First-principles data

An O atom (of a hydroxyl; neighbours Ga at 1.93 Å (which has 4 O), Ga at 1.95 Å (5 O); H at 0.978 Å; 0.98 Å from the defect) at interstitial H (charge +1; as a hydroxyl; nearest metals Ga at 2.4 Å, Ga at 2.5 Å, Zn at 2.7 Å, Ga at 3.0 Å and Ga at 3.1 Å) in InGaZnO₄ (amorphous) was studied in r2SCAN with half a core hole (remark: such values missed their lab check; a learned potential made the glass), where its shift of the onset of the O K-edge absorption (relative to the same atom without the defect) equals 2.40 eV and its shift of the centroid of the O K-edge absorption (relative to the same atom without the defect) equals 1.20 eV.
Within r2SCAN with half a core hole, an O atom (of a hydroxyl; neighbours In at 2.15 Å (which has 5 O), In at 2.20 Å (6 O), Zn at 2.27 Å (5 O); H at 0.973 Å; 0.97 Å from the defect) at interstitial H (charge +1; as a hydroxyl; nearest metals Zn at 2.3 Å, In at 2.4 Å, In at 2.5 Å, Zn at 2.6 Å and In at 3.0 Å) in a-In–Ga–Zn–O with cation ratio In:Ga:Zn = 5:1:6 (remark: such values missed their lab check; a learned potential made the glass) is found to have a shift of the onset of the O K-edge absorption (relative to the same atom without the defect) of 2.30 eV and a shift of the centroid of the O K-edge absorption (relative to the same atom without the defect) of 1.32 eV.